We ran rev-vdW-DF2 on SiH2I2 adsorbed on Si-terminated ZrSi2(021) (axes c < a < b) (remark: some starts fell apart, so it may be short-lived) and found that its shortest bond from adsorbate I to surface Zr is 3.28 Å, its I-Si bond length within the adsorbate is 2.49 Å and its Si-H bond length within the adsorbate is 1.49 Å.
We ran r2SCAN+rVV10 on HI adsorbed on hydroxylated monoclinic ZrO2(-111), with 4.5 bridging OH per nm² (coverage 0.75 per nm², intact) (remark: at best metastable, as a reacted form is lower in r2SCAN+rVV10) and found that its shortest bond from adsorbate I to surface Zr is 3.31 Å and its largest change in I-H bond length on adsorption is 0.009 Å.